First-principles data

| crystal | symmetry | method | result |
|---|---|---|---|
| La2Ga3Ge | P-6m2 | r2SCAN | real permittivity ε′ at 633 nm 2.0; imaginary part of the relative permittivity at 633 nm 18 |
| Sc$_{3}$RhPdPtGa$_{3}$ | P$\bar{6}$ | r2SCAN | electric field gradient V$_{zz}$ at Sc -1.09 ×10²¹ V/m²; EFG asymmetry parameter η at the Sc site 0.94; abs(C$_{Q}$) for Sc 5.81 MHz; highest Sc NQR frequency 1.13 MHz; electric field gradient V$_{zz}$ at Rh 8.22 ×10²¹ V/m²; EFG asymmetry parameter η at the Rh site 0.00 |